Computed values

Q: What does MEAM (force field) give for monoclinic CoNiAl₂ (P2₁) (remark: without LO-TO splitting)?
A: The highest zone-center phonon frequency is 448 cm⁻¹.